DFT results

Q: What does PBEsol give for Si: the Si(001) surface with 1 Cl, 3 Ge and 2 Si added, structure 5c4773?
A: The energy difference ΔE with respect to the starting configuration is -0.35 eV.